We ran HSE06 on Pb4TiRuO8 in Cmmm and found that its largest spin moment on one atom is 1.500 μB. When MgSc3S in Cmcm is calculated with SevenNet-l3i5 (machine-learned potential), the lowest optical phonon at the zone centre (negative if imaginary) is 67.56 cm⁻¹. When Sc6Zn5In in Cmmm is calculated with PBEsol, the volume is 18.7 Å³ per atom. When YScSe in P4/nmm (-1.6% biaxial strain in the (001) plane) is calculated with r²SCAN, the volume is 21.4 Å³ per atom. We ran PBEsol on Sc2Cr2CSi2 in C2/m ([001] axis strained uniaxially by +2%) and found that its density of states within about 0.2 eV of the Fermi level is 0.393 states/eV per atom, its energy relative to the unstrained cell is 2.604 meV/atom and its uniaxial stress, positive in tension is 3.050 GPa. When MgHg4S3Se2 in R3m is calculated with LDA (remark: doubtful: it includes the strain energy of another functional's geometry), the formation energy is -0.53 eV per atom. When Ti3Ga3Al2 in Pmmm is calculated with PBEsol, the formation energy is -0.47 eV per atom. When Sr2CuO2Cl2 in I4/mmm ([110] axis strained uniaxially by +1%) is calculated with PET-OMat-S (machine-learned potential), the energy relative to the unstrained cell is 0.741 meV/atom and the uniaxial stress, positive in tension is 1.287 GPa. We ran MACE-MPA-0 (machine-learned potential) on HfZr2Co9 in R-3m (-2% (0001) biaxial strain) and found that its energy relative to the unstrained cell is 10.55 meV/atom and its mean in-plane stress, positive in tension is -6.588 GPa. We ran r²SCAN on MnFe5PtCo in Amm2 (at 5 gigapascals) and found that its density of states within about 0.2 eV of the Fermi level is 0.397 states/eV per atom, its spin polarisation near the Fermi level is -20.66 % and its largest spin moment on one atom is 3.187 μB. We ran rev-vdW-DF2 on Zr3S5Se in R3 and found that its volume is 22.9 Å³ per atom. We ran PBEsol on Pb3Hg3S2Se4 in P-3m1 (fixed Pb3Sn3S2Se4 cell) and found that its mean distance to the nearest neighbour is 2.952 Å and its mean distance from the Hg site to its 6 nearest neighbours is 2.931 Å. When CaCo2Ge2 in I4/mmm is calculated with HSE06, the density of states within about 0.2 eV of the Fermi level is 0.222 states/eV per atom. When PdNiSn in P4/nmm is calculated with vdW-DF2, the formation energy is -0.19 eV per atom. When ScRhGe in P-62m ([11-20] axis strained uniaxially by -0.8%) is calculated with r2SCAN+rVV10, the volume is 16.2 Å³ per atom. When Ba4Sn2Bi5 in P2/m is calculated with r2SCAN+SOC (remark: doubtful: it includes the strain energy of another functional's geometry), the formation energy is -0.80 eV per atom.